First-principles data

non-crystalline Si$_{2}$N$_{2}$O, reaction Si-O + HCl → Si-Cl + H-O of one molecule with one Si-O bond, at one 1.6 Å bond picked as typical, with the attacked Si bonded to 3 O and 1 N, and the leaving O to 2 Si at an angle of 145° to the bond, before the molecule comes by r2SCAN+rVV10 (remark: a learned potential made the glass) => QTAIM charge of the attacked Si center 3.23 e, partial charge (Bader) on the leaving O -1.65 e